formula & functional & remark & result \\
\hline
isolated Ga adatom on F-covered Si(111) (F bound 1:1 to the top-layer Si atoms) & transition-state theory on PBEsol with r2SCAN+rVV10's prefactor & the same calculation in r2SCAN+rVV10 missed its lab check on barriers; an idealized termination; only a scale, as the barrier is under 3 kT & rate per path of hopping in the easiest direction (250 °C) 8.3e+10 s⁻¹; rate per path of hopping in the easiest direction (400 °C) 1.5e+11 s⁻¹ \\
a single W adatom on two layers of pseudomorphic Zn on Cu(111) & transition-state theory on PBEsol with r2SCAN+rVV10's prefactor & not checked against measurements; the adatom is metastable, as it's lower once it enters or rearranges the surface; functionals disagree on its spin; the added element's arrangement is assumed & rate per path of hopping in the easiest direction (25 °C) 0.00030 s⁻¹; rate per path of hopping in the easiest direction (100 °C) 0.54 s⁻¹; rate per path of hopping in the easiest direction (250 °C) 2800 s⁻¹; rate per path of hopping in the easiest direction (400 °C) 320000 s⁻¹ \\